First-principles data

Ni5Pd6Cu (Immm, No. 71) / r²SCAN / nearest neighbours (Ni–Pd) 2.58 Å / nearest neighbours (Pd–Cu) 2.61 Å
La2Ag2O2SeS (P4mm) / r²SCAN / nearest neighbours (La–O) 2.38 Å / nearest neighbours (Ag–S) 2.68 Å / nearest neighbours (Ag–Se) 2.77 Å
FeRuIrSi (F-43m) / r²SCAN / nearest neighbours (Fe–Ir) 2.56 Å / nearest neighbours (Fe–Ru) 2.56 Å / nearest neighbours (Ru–Si) 2.56 Å
Y3ReB7 (Cmcm, No. 63) / r²SCAN / nearest neighbours (B–B) 1.75 Å / nearest neighbours (Re–B) 2.33 Å / nearest neighbours (Y–B) 2.65 Å
K3Pm2DyS6 (C2/m, No. 12) / r²SCAN+rVV10 / nearest neighbours (Dy–S) 2.77 Å / nearest neighbours (Pm–S) 2.83 Å / nearest neighbours (K–S) 3.16 Å
Sr4PBr5 (C2/m, No. 12) / r²SCAN+rVV10 / nearest neighbours (Sr–P) 3.01 Å / nearest neighbours (Sr–Br) 3.02 Å
NbRhSi (Pnma, No. 62) / r²SCAN / nearest neighbours (Rh–Si) 2.38 Å / nearest neighbours (Nb–Si) 2.68 Å
K2Sn3Cl8 (C2/m) / r²SCAN+rVV10 / nearest neighbours (Sn–Cl) 2.66 Å / nearest neighbours (K–Cl) 3.10 Å
HfV4W (F-43m, No. 216) / r²SCAN / nearest neighbours (V–V) 2.51 Å / nearest neighbours (Hf–V) 2.95 Å / nearest neighbours (V–W) 2.95 Å
CsVHP3O10 (C2/c, No. 15) / r²SCAN+U / nearest neighbours (H–O) 1.19 Å / nearest neighbours (P–O) 1.50 Å / nearest neighbours (V–O) 1.97 Å / nearest neighbours (Cs–O) 3.09 Å
C12H8F2N2 (P21/c, No. 14) / r²SCAN+rVV10 / nearest neighbours (C–H) 1.08 Å / nearest neighbours (N–N) 1.26 Å / nearest neighbours (C–F) 1.35 Å / nearest neighbours (C–C) 1.38 Å
KAg3F6 (Cmmm, No. 65) / r²SCAN / nearest neighbours (Ag–F) 2.07 Å / nearest neighbours (K–F) 2.70 Å
Ca2Au3Al2 (Cmcm, No. 63) / r²SCAN / nearest neighbours (Au–Al) 2.59 Å / nearest neighbours (Ca–Au) 3.00 Å
Rb3YCl6 (C2/c, No. 15) / r²SCAN+rVV10 / nearest neighbours (Y–Cl) 2.60 Å / nearest neighbours (Rb–Cl) 3.18 Å
Lu2ReB6 (Pbam) / r²SCAN / nearest neighbours (B–B) 1.73 Å / nearest neighbours (Re–B) 2.33 Å / nearest neighbours (Lu–B) 2.55 Å
V2IrGe (P21/m, No. 11) / r²SCAN / nearest neighbours (V–Ge) 2.56 Å / nearest neighbours (V–Ir) 2.57 Å
RhGeSbO6 (P-31c, No. 163) / r²SCAN / nearest neighbours (Ge–O) 1.89 Å / nearest neighbours (Sb–O) 1.98 Å / nearest neighbours (Rh–O) 2.08 Å
PdTe2 (C2/m, No. 12) / r²SCAN+rVV10 / nearest neighbours (Pd–Te) 2.69 Å
LiRa2AmO6 (Fm-3m, No. 225) / r²SCAN / nearest neighbours (Am–O) 2.01 Å / nearest neighbours (Li–O) 2.24 Å / nearest neighbours (Ra–O) 3.01 Å
ZnSnP2O7 (P-1, No. 2) / r²SCAN / nearest neighbours (P–O) 1.51 Å / nearest neighbours (Zn–O) 1.92 Å / nearest neighbours (Sn–O) 2.11 Å
AgInGa11 (C2/m, No. 12) / r²SCAN / nearest neighbours (Ag–Ga) 2.61 Å / nearest neighbours (Ga–Ga) 2.61 Å / nearest neighbours (In–Ga) 3.14 Å
VCr3Ni12 (P4/mmm, No. 123) / r²SCAN / nearest neighbours (Ni–Ni) 2.46 Å / nearest neighbours (V–Ni) 2.46 Å / nearest neighbours (Cr–Ni) 2.48 Å
Rb4PdSbCl12 (P4/mmm) / r²SCAN+rVV10 / nearest neighbours (Pd–Cl) 2.33 Å / nearest neighbours (Sb–Cl) 2.49 Å / nearest neighbours (Rb–Cl) 3.44 Å
RbK3O(NO2)2 (Immm) / r²SCAN / nearest neighbours (N–O) 1.26 Å / nearest neighbours (K–O) 2.54 Å / nearest neighbours (Rb–O) 2.76 Å